Simulation summary

* RbSbF6 [R-3]: HSE06 hybrid DFT computed E$_g$ (direct) 7.76 eV
* Na$_7$O$_3$(OH) [Cmc2$_1$]: HSE06 hybrid DFT computed E$_g$ (direct) 3.59 eV
* BaCaCoN$_2$ [C2/m]: HSE06 hybrid DFT computed E$_g$ (direct) 1.62 eV
* Cs$_2$NbI$_4$F$_2$ [I4/mmm]: HSE06 hybrid DFT computed E$_g$ (direct) 2.72 eV, computed band-gap energy (incl. SOC) 2.68 eV